1. zinc gallium sulfide (ZnGa2S4), 2D form: PBE+D3 electron affinity 3.70 eV
2. mercury(II) sulfide (HgS), slab model of the (110) surface, about 12 Å thick, with Se for the outermost S: HSE06@PBE electron affinity 4.76 eV
3. Al2 N1 P1 (11-20) surface in P3m1, 10.5 Å film: DFT-PBEsol electron affinity 4.13 eV
4. Bi2 In1 Sb1 Te6, V_Te⁰ (site 5 of 6) in a sheet, 20-atom cell: DFT (LDA) (remark: doubtful) electron affinity 4.88 eV
5. aluminium nitride (AlN) in F-43m, (110) slab, 9.3 Å film: DFT-PBEsol electron affinity 3.11 eV [experiment: AlN (P63mc): electron affinity = 1.9 eV]
6. Mo1 S1 Se1 in P3m1, 2D form, 2 layers: DFT (LDA) electron affinity 4.81 eV
7. bismuth selenide chloride (BiSeCl) in Pnma, (010) slab, 4.2 Å film: PBEsol+D3(BJ) electron affinity 3.22 eV
8. N2 O1 Ti2 (010) surface in Cmc2_1, 9.0 Å film: DFT-PBEsol electron affinity 2.65 eV
9. hafnium(IV) oxide (HfO2) in Pca2_1, (100) slab, 5.2 Å film: DFT-PBE electron affinity 3.41 eV [experiment: HfO2 (phase not stated): electron affinity = 2.5 eV]
10. hexagonal cadmium(II) selenide (10-10) surface, 7.4 Å film: DFT-PBEsol electron affinity 4.37 eV [experiment: CdSe (wurtzite, P63mc): electron affinity = 4.95 eV (300 K)]
11. ordered CdS0.5Se0.5 (11-20) surface in R-3m, 7.9 Å film: DFT (LDA) electron affinity 5.35 eV
12. silicon monophosphide (SiP), 2D form: PBE+D3(BJ) electron affinity 3.94 eV